Calculated properties

Task: estimate the HSE06 result for CsGaOCl2 (Pbcm, orthorhombic).
Answer: computed smallest valence-to-conduction band separation at the same k-point 5.55 eV